Computed values

Q: What does PBEsol give for N6Zn in C2 (remark: doubtful)?
A: The m_e* is 1.35 mₑ.

Q: What does LDA give for Ag4In3 in I4/mmm (external pressure of 20 GPa)?
A: The DOS near E_F (about ±0.2 eV) is 0.251 states/eV per atom.